Computed values

compound  symmetry  system  method  remark  result
orthorhombic perovskite barium metatitanate  -  neutral barium-site vacancy (V_Ba), 30-atom host supercell  PBEsol  doubtful: the moment doesn't fit the electron count, so bands are partly filled on this k-mesh  net spin magnetisation per cell 1.33 μB; largest atomic spin magnetic moment 0.120 μB
aluminium tetraoxycarbide  #36  bromine incorporated on the carbon sublattice (Br_C), 1 out of 6  RS-DDH  -  net spin magnetisation per cell 1 μB; largest atomic spin magnetic moment 0.185 μB
AlCrMnO4 spinel  #74  neutral aluminum-site vacancy (V_Al), 28-atom host supercell  PBEsol  -  net spin magnetisation per cell 9.043 μB; largest atomic spin magnetic moment 3.835 μB
natrochalcite-type Co2H3Mo2NaO10  -  copper incorporated on the cobalt sublattice (Cu_Co), 1 out of 4  r2SCAN  doubtful: two programs disagree under PBEsol  net spin magnetisation per cell 10 μB
Mo4S5Se2Te  -  neutral Mo vacancy (next to 5 S and 1 Te) in a sheet, 36-atom cell  LDA  doubtful  net spin magnetisation per cell 0.000 μB
CdNa2O4Sn  #10  neutral sodium-site vacancy (V_Na) (site 1 of 2), 32-atom host supercell  BLYP+D3(BJ)  -  net spin magnetisation per cell 1 μB; largest atomic spin magnetic moment 0.117 μB
copper(II) metasilicate  #51  niobium incorporated on the silicon sublattice (Nb_Si), 25% Nb-doped  CAM-B3LYP  not the ground state  net spin magnetisation per cell 3 μB; largest atomic spin magnetic moment 0.581 μB
cupric molybdate-III  #2  zinc incorporated on the copper sublattice (Zn_Cu), 1 out of 4  r2SCAN  not the ground state  net spin magnetisation per cell 3 μB; largest atomic spin magnetic moment 0.690 μB
scandium orthoaluminate perovskite  #62  carbon incorporated on the oxygen sublattice (C_O) (site 1 of 2), 4.17% C-doped  mBEEF  -  net spin magnetisation per cell 2 μB; largest atomic spin magnetic moment 0.756 μB
PbTe3Tl4  #140  antimony incorporated on the tellurium sublattice (Sb_Te) (10-fold site), 16.7% Sb-doped  vdW-DF-C09  doubtful  net spin magnetisation per cell 0.379 μB; largest atomic spin magnetic moment 0.158 μB
Al2GeO9Ti2  #12  fluorine incorporated on the oxygen sublattice (F_O) (site 1 of 7), 1 out of 18  LDA  -  net spin magnetisation per cell 1 μB; largest atomic spin magnetic moment 0.321 μB
palmierite-type barium orthovanadate  -  platinum incorporated on the vanadium sublattice (Pt_V), 1 out of 4  r2SCAN  -  net spin magnetisation per cell 1 μB; largest atomic spin magnetic moment 0.324 μB
gallium monosulfide  #166  iron incorporated on the sulfur sublattice (Fe_S), 1 out of 26  rVV10  -  net spin magnetisation per cell 2 μB; largest atomic spin magnetic moment 2.282 μB
wolframite-type InVO4  P2/c  Zr substituting for V, 1 in 4  r2SCAN  -  net spin magnetisation per cell 1 μB; largest atomic spin magnetic moment 0.423 μB
Y2Sc2In3N7  R3m  neutral In vacancy (site 1 of 3), 42-atom cell  r2SCAN  doubtful: the moment doesn't fit the electron count, so bands are partly filled on this k-mesh  net spin magnetisation per cell 2 μB; largest atomic spin magnetic moment 0.375 μB
4Hb-TaSe2  P63/mmc  Ni substituting for Ta (site 2 of 2), 1 in 12  PBEsol  doubtful  net spin magnetisation per cell 0.000 μB